Computed values

[PBEsol] AgCuCdSnSe2S2 in P-4, 2 + 2 superlattice: heat of formation = -0.34 eV/atom
[HSE06] Nb3Zn in Pm-3n, No. 223: density of states N(E) averaged over approximately EF ± 0.4 eV = 0.873 states/eV per atom
[PBEsol] Ga2AlInPAs3 in Pm, 1 + 1 superlattice: atomic volume = 23.3 Å³/atom
[v2-sregTM] Ag3Au3Sn2 in Pmm2, No. 25, (1,1) superlattice: density of states N(E) averaged over approximately EF ± 0.4 eV = 0.298 states/eV per atom
[r2SCAN] Y4AlGaSn4 in Pmmm, No. 47, (1,1) superlattice: computed E_gap = 0.00 eV
[r2SCAN] Li2MnCl4 in Cmmm: net magnetic moment μ = 0.71 μB per atom
[MACE-MPA-0 (machine-learned potential)] La2FeRuGe2 in P2_1/m, No. 11, (2,2) superlattice: heat of formation = -0.58 eV/atom
[rVV10] GeP, sheet, two layers, parallel, P over Ge: bilayer binding energy = 0.377 J m⁻²
[r2SCAN] cubic perovskite LaAlO3: median of the energy distribution of optical transitions = 9.509 eV
[LDA] HfZrCu2SnSiP2 in P-4m2, 2 + 2 superlattice: computed E_gap = 0.00 eV
[PBEsol] LaCuHgAu in Amm2, No. 38, (1,1) superlattice: atomic volume = 21.7 Å³/atom
[r2SCAN] Ni3Au in C2/m: density of states N(E) averaged over approximately EF ± 0.4 eV = 1.099 states/eV per atom, spin polarization P close to the Fermi level = -71.85 %, maximum atom-resolved spin moment = 0.711 μ_B
[r2SCAN] NaLiTi2S4 in P2_1/m, No. 11, (2,2) superlattice: atomic volume = 17.1 Å³/atom
[PBEsol] Ca2LaGeN in P4/mmm, No. 123: incompressibility = 70 GPa
[HISS] WPtRhCo in Ama2, 1 + 1 superlattice: density of states N(E) averaged over approximately EF ± 0.4 eV = 0.442 states/eV per atom, spin polarization P close to the Fermi level = 4.09 %, maximum atom-resolved spin moment = 2.187 μ_B
[PBEsol] U2CuNiP4 in P21/m, 2 + 2 superlattice: net magnetic moment μ = 0.39 μB per atom